crystal & symmetry & system & functional & result \\
\hline
calcium bismuth ruthenium oxide CaBi$_2$RuO$_6$ & R3, rhombohedral & Pb substitutional on Bi ($\mathrm{Pb_{Bi}}$) (site 1 of 2), 1 in 6 & DFT (r2SCAN) & lattice constant a 5.823 Å; c lattice constant 14.31 Å; average of the 6 shortest interatomic distances from the doping site 2.561 Å; ΔV$_{atom}$/V$_{atom}$ -0.149 % \\
hafnium tantalum carbide HfTa$_5$C$_6$ & P4/mmm, tetragonal & Si substitutional on C ($\mathrm{Si_{C}}$) (site 3 of 4), 1 in 24 & DFT (r2SCAN) & lattice constant a 3.195 Å; c lattice constant 13.55 Å; average of the 6 shortest interatomic distances from the doping site 2.391 Å; ΔV$_{atom}$/V$_{atom}$ 2.044 % \\
Fe$_4$PdNi$_7$ intermetallic & P$\bar{1}$, triclinic & - & DFT (r2SCAN) & lattice constant a 4.409 Å; b-axis lattice constant 5.037 Å; c lattice constant 6.627 Å; crystallographic density D$_x$ 8.973 g/cm³; mean NN distance 2.447 Å; minimum nearest-neighbour distance 2.402 Å \\
ilmenite-type MgGeO3 & R-3 & W substituting for Mg, 1 in 8 & DFT (r2SCAN) & lattice constant a 4.993 Å; c lattice constant 13.85 Å; average of the 6 shortest interatomic distances from the doping site 2.123 Å; ΔV$_{atom}$/V$_{atom}$ 2.922 % \\